DFT results

r2SCAN predicts that Ti₃SiO (space group No. 63) has a phonon energy below which half of the resistivity at 77 K lies of 23 meV.

r2SCAN gives sodium stannate (space group No. 15) (absolute temperature 300 K) a lattice thermal conductivity of 5.7 W/(m K), an isotopically pure lattice thermal conductivity of 5.7 W/(m K), a lattice thermal conductivity in 100 nm grains of 4.2 W/(m K), a lattice thermal diffusivity of 2.0 mm²/s, an isochoric heat capacity of 2.79 MJ/(m³ K) and a heat capacity weighted anharmonic linewidth percent of frequency of 1.7.